Calculated properties

monoclinic SnZrTi<sub>2</sub>S<sub>8</sub> (space group No. 10), constrained to the Hf<sub>2</sub>ZrSnS<sub>8</sub> lattice
functional: evGW0@r2SCAN
calculated direct gap E<sub>g</sub>,dir: 1.439 eV

trigonal B<sub>4</sub>P<sub>3</sub>As (space group No. 156)
functional: r2SCANh
calculated direct gap E<sub>g</sub>,dir: 3.268 eV

cubic AuNi<sub>3</sub>O (space group No. 221)
functional: r2SCAN+rVV10
formation energy per atom: -0.28 eV/atom

hexagonal AlTi<sub>5</sub>C<sub>2</sub> (space group No. 187)
functional: PET-OMAD-S (machine-learned potential)
Hill-averaged shear modulus G<sub>H</sub>: 78.63 GPa
polycrystalline Young's modulus (Hill): 195.6 GPa
stiffness matrix element C11: 264.8 GPa
stiffness matrix element C12: 80.54 GPa
stiffness matrix element C13: 61.62 GPa
stiffness matrix element C33: 216.1 GPa

Pd7Pb (space group Fm-3m), on the lattice of Ag7Pb
functional: mBEEF
density of states N(E) averaged over approximately E<sub>F</sub> ± 0.2 eV: 1.484 states/eV per atom

tetragonal NiAg<sub>8</sub> (space group No. 139)
functional: rMS-RPBEl
density of states N(E) averaged over approximately E<sub>F</sub> ± 0.2 eV: 0.328 states/eV per atom

TlGaSSe (space group P3m1), +1.5% uniaxial strain along [1-100]
functional: HSE06+D3
calculated direct gap E<sub>g</sub>,dir: 0.855 eV
E(ε) − E(0): 1.152 meV per atom
uniaxial tensile stress (negative in compression): 1.006 GPa

rhombohedral B<sub>2</sub>PAs (space group No. 160), +2.4% (10-10) biaxial strain
functional: PBEsol
lowest q = 0 optical phonon frequency ν<sub>opt</sub> (minus sign if imaginary): 178.2 cm-1
relative permittivity ε<sub>r</sub> (electronic contribution, averaged over directions): 9.751
n<sub>∞</sub> (orientational average): 3.123

V2Se5 (space group P21/m)
functional: BEEF-vdW
density of states N(E) averaged over approximately E<sub>F</sub> ± 0.4 eV: 0.479 states/eV per atom
near-E<sub>F</sub> spin polarization: 51.11 %
maximum spin magnetic moment on a single atom: 1.263 Bohr magnetons

C7H5Cl2NO2 (space group P-1)
functional: HSE06+D3(BJ)
remark: doubtful
m<sub>e</sub>*: 3.52 m_e

A15 IrTi<sub>3</sub>, +2% strain along the [001] axis, no transverse cell relaxation
functional: LDA
density of states N(E) averaged over approximately E<sub>F</sub> ± 0.2 eV: 1.366 states/eV per atom
E(ε) − E(0): 3.609 meV per atom
uniaxial tensile stress (negative in compression): 4.174 GPa

hexagonal GaMn<sub>6</sub>ZrGe<sub>5</sub> (space group No. 187)
functional: PBEsol
a: 5.033 Å
lattice constant c: 8.068 Å
crystal density: 8.011 g/cm^3
mean nearest-neighbour distance: 2.511 Å

CoC4N2H4Br2 (space group Cmmm), on the lattice of CoC4N2H4Cl2
functional: HSE06
magnetic moment per atom: 0.08 Bohr magnetons per atom

tetragonal Zn<sub>4</sub>Sr<sub>2</sub>GeSi<sub>3</sub> (space group No. 115)
functional: PET-MAD-S 1.6 (machine-learned potential)
bulk modulus B: 64 GPa

rhombohedral SnInAg (space group No. 160)
functional: r2SCAN+rVV10
remark: doubtful: it includes the strain energy of another functional's geometry
formation energy per atom: 0.11 eV/atom

tetragonal Ru<sub>2</sub>LaLiO<sub>6</sub> (space group No. 123)
functional: PBEsol
atomic volume: 11.7 Å³ per atom